First-principles data

At the transition-state theory with Eckart tunneling on ωB97M-V//ωB97X-D3(BJ) level, the vapor-phase conversion of Rh(C2H5)2Cl and Zn(C2H5)2 into Rh(C2H5)3 and Zn(C2H5)Cl by exchange of ligands (remark: not checked against measurements; overstated, as the saddle lies below the reactants) shows a log10 of the reaction probability per collision (100 °C, high-pressure limit) of -0.1, a log10 of the reaction probability per collision (200 °C, high-pressure limit) of -1.1, a log10 of the reaction probability per collision (300 °C, high-pressure limit) of -2.2 and a log10 of the reaction probability per collision (400 °C, high-pressure limit) of -3.0.
At the transition-state theory with Eckart tunneling on ωB97M-V//ωB97X-D3(BJ) level, the gas-phase ligand exchange between Ta(N(CH3)2)5 and SiH2Cl2 yielding Ta(N(CH3)2)4(SiHCl2) and HN(CH3)2 (remark: not checked against measurements) shows a log10 of the reaction probability per collision (100 °C, high-pressure limit) of -18.5, a log10 of the reaction probability per collision (200 °C, high-pressure limit) of -16.1, a log10 of the reaction probability per collision (300 °C, high-pressure limit) of -14.5 and a log10 of the reaction probability per collision (400 °C, high-pressure limit) of -13.3.
According to transition-state theory with Eckart tunneling on ωB97M-V//ωB97X-D3(BJ), the gas-phase abstraction Ga(C2H5)3 + F → Ga(CH3CH)(C2H5)2 + HF (remark: in ωB97M-V at 300 °C it's limited by collisions, so only an upper bound; overstated, as the saddle lies below the reactants; the pair may be trapped as a complex) has a log10 of the reaction probability per collision (100 °C, high-pressure limit) of 0.0, a log10 of the reaction probability per collision (200 °C, high-pressure limit) of 0.0, a log10 of the reaction probability per collision (300 °C, high-pressure limit) of 0.0 and a log10 of the reaction probability per collision (400 °C, high-pressure limit) of 0.0.
According to transition-state theory with Eckart tunneling on ωB97M-V//ωB97X-D3(BJ), the gas-phase protolysis Cu(acac)2 + HN(CH3)2 → Cu(N(CH3)2)(acac) + Hacac (Hacac: acetylacetone (enol), acac: acetylacetonate) (remark: this method missed its lab check on rates) has a log10 of the reaction probability per collision (100 °C, high-pressure limit) of -14.9, a log10 of the reaction probability per collision (200 °C, high-pressure limit) of -12.8, a log10 of the reaction probability per collision (300 °C, high-pressure limit) of -11.3 and a log10 of the reaction probability per collision (400 °C, high-pressure limit) of -10.3.
According to transition-state theory with Eckart tunneling on ωB97M-V//ωB97X-D3(BJ), the gas-phase abstraction Cu(P(CH3)3)(acac) + H → Cu(CH3C(O)CHC(CH2)O)(P(CH3)3) + H2 (acac: acetylacetonate) (remark: not checked against measurements) has a log10 of the reaction probability per collision (100 °C, high-pressure limit) of -5.9, a log10 of the reaction probability per collision (200 °C, high-pressure limit) of -5.2, a log10 of the reaction probability per collision (300 °C, high-pressure limit) of -4.7 and a log10 of the reaction probability per collision (400 °C, high-pressure limit) of -4.3.
According to transition-state theory with Eckart tunneling on ωB97M-V//ωB97X-D3(BJ), the gas-phase abstraction Cu(CH3NC(CH3)NCH3) + H → Cu(CH3NC(CH2)NCH3) + H2 (Me-amd: N,N'-dimethylacetamidinate) (remark: not checked against measurements) has a log10 of the reaction probability per collision (100 °C, high-pressure limit) of -6.6, a log10 of the reaction probability per collision (200 °C, high-pressure limit) of -5.8, a log10 of the reaction probability per collision (300 °C, high-pressure limit) of -5.3 and a log10 of the reaction probability per collision (400 °C, high-pressure limit) of -4.8.
At the transition-state theory with Eckart tunneling on ωB97M-V//ωB97X-D3(BJ) level, the vapor-phase conversion of B(CH2CH3)2(CH3) and Zn(C2H5)2 into B(CH2CH3)3 and Zn(C2H5)(CH3) by exchange of ligands (remark: not checked against measurements) shows a log10 of the reaction probability per collision (100 °C, high-pressure limit) of -9.9, a log10 of the reaction probability per collision (200 °C, high-pressure limit) of -9.4, a log10 of the reaction probability per collision (300 °C, high-pressure limit) of -9.0 and a log10 of the reaction probability per collision (400 °C, high-pressure limit) of -8.7.
At the transition-state theory with Eckart tunneling on ωB97M-V//ωB97X-D3(BJ) level, the gas-phase abstraction Cu(P(CH3)3)Cp + O → Cu(P(CH2)(CH3)2)Cp + OH (remark: not checked against measurements; in ωB97M-V at 300 °C it's limited by collisions, so only an upper bound; overstated, as the saddle lies below the reactants; the pair may be trapped as a complex) shows a log10 of the reaction probability per collision (100 °C, high-pressure limit) of 0.0, a log10 of the reaction probability per collision (200 °C, high-pressure limit) of 0.0, a log10 of the reaction probability per collision (300 °C, high-pressure limit) of 0.0 and a log10 of the reaction probability per collision (400 °C, high-pressure limit) of 0.0.
According to transition-state theory with Eckart tunneling on ωB97M-V//ωB97X-D3(BJ), the gas-phase protolysis Ti(N(CH3)2)2Cl2 + HCOOH → Ti(N(CH3)2)2(HCOO)Cl + HCl (remark: this method missed its lab check on rates; a lower saddle may exist) has a log10 of the reaction probability per collision (100 °C, high-pressure limit) of -6.8, a log10 of the reaction probability per collision (200 °C, high-pressure limit) of -6.6, a log10 of the reaction probability per collision (300 °C, high-pressure limit) of -6.5 and a log10 of the reaction probability per collision (400 °C, high-pressure limit) of -6.4.
At the transition-state theory with Eckart tunneling on ωB97M-V//ωB97X-D3(BJ) level, the gas-phase protolysis Mo(N(CH3)2)4 + (CH3)3CNH2 → Mo((CH3)3CNH)(N(CH3)2)3 + HN(CH3)2 (remark: this method missed its lab check on rates; part of the path wasn't followed, so the barrier may be higher) shows a log10 of the reaction probability per collision (100 °C, high-pressure limit) of -17.0, a log10 of the reaction probability per collision (200 °C, high-pressure limit) of -14.8, a log10 of the reaction probability per collision (300 °C, high-pressure limit) of -13.3 and a log10 of the reaction probability per collision (400 °C, high-pressure limit) of -12.2.
According to transition-state theory with Eckart tunneling on ωB97M-V//ωB97X-D3(BJ), the gas-phase reaction RuO4 + SiCl(OSiH3)3 → RuO3(OSi(OSiH3)3)Cl (second reactant: a molecular model of a chloride; surface modeled: silica) (remark: not checked against measurements) has a log10 of the reaction probability per collision (100 °C, high-pressure limit) of -24.8, a log10 of the reaction probability per collision (200 °C, high-pressure limit) of -20.8, a log10 of the reaction probability per collision (300 °C, high-pressure limit) of -18.2 and a log10 of the reaction probability per collision (400 °C, high-pressure limit) of -16.3.
According to transition-state theory with Eckart tunneling on ωB97M-V//ωB97X-D3(BJ), the gas-phase reaction Hf(N(CH3)2)3Cp + cyclo[NHSiH2NHSiH2] → Hf(NHSiH2NHSiH2(cyclo[CHCHCHCHCH]))(N(CH3)2)3 (second reactant: a molecular model of a silazane ring of two Si; surface modeled: silicon nitride) (remark: not checked against measurements; another of the model's groups binds in the highest saddle, which may lie too low; a structure keeps a stray imaginary mode; part of the path wasn't followed, so the barrier may be higher) has a log10 of the reaction probability per collision (100 °C, high-pressure limit) of -16.9, a log10 of the reaction probability per collision (200 °C, high-pressure limit) of -14.9, a log10 of the reaction probability per collision (300 °C, high-pressure limit) of -13.5 and a log10 of the reaction probability per collision (400 °C, high-pressure limit) of -12.5.
According to transition-state theory with Eckart tunneling on ωB97M-V//ωB97X-D3(BJ), the protonolysis reaction GeH3NH2(g) + NH3(g) → GeH2(NH2)2(g) + H2(g) (remark: this method missed its lab check on rates) has a log10 of the reaction probability per collision (100 °C, high-pressure limit) of -29.3, a log10 of the reaction probability per collision (200 °C, high-pressure limit) of -24.2, a log10 of the reaction probability per collision (300 °C, high-pressure limit) of -20.8 and a log10 of the reaction probability per collision (400 °C, high-pressure limit) of -18.3.
According to transition-state theory with Eckart tunneling on ωB97M-V//ωB97X-D3(BJ), the vapor-phase conversion of Al(CH3)2Cl and SnCl4 into Al(CH3)Cl2 and Sn(CH3)Cl3 by exchange of ligands (remark: not checked against measurements; overstated, as the saddle lies below the reactants) has a log10 of the reaction probability per collision (100 °C, high-pressure limit) of -6.0, a log10 of the reaction probability per collision (200 °C, high-pressure limit) of -6.0, a log10 of the reaction probability per collision (300 °C, high-pressure limit) of -5.9 and a log10 of the reaction probability per collision (400 °C, high-pressure limit) of -5.9.
According to transition-state theory with Eckart tunneling on ωB97M-V//ωB97X-D3(BJ), the protonolysis reaction BCl2F(g) + HF(g) → BClF2(g) + HCl(g) (remark: this method missed its lab check on rates) has a log10 of the reaction probability per collision (100 °C, high-pressure limit) of -10.9, a log10 of the reaction probability per collision (200 °C, high-pressure limit) of -9.4, a log10 of the reaction probability per collision (300 °C, high-pressure limit) of -8.5 and a log10 of the reaction probability per collision (400 °C, high-pressure limit) of -7.7.
According to transition-state theory with Eckart tunneling on ωB97M-V//ωB97X-D3(BJ), the vapor-phase conversion of RhCl3 and SiH2I2 into RhCl2I and SiH2ClI by exchange of ligands (remark: not checked against measurements; a ground state's spin is unsure; needs a change of spin, so may be far slower; overstated, as the saddle lies below the reactants) has a log10 of the reaction probability per collision (100 °C, singlet path, high-pressure limit) of -0.1, a log10 of the reaction probability per collision (200 °C, singlet path, high-pressure limit) of -0.9, a log10 of the reaction probability per collision (300 °C, singlet path, high-pressure limit) of -1.7 and a log10 of the reaction probability per collision (400 °C, singlet path, high-pressure limit) of -2.4.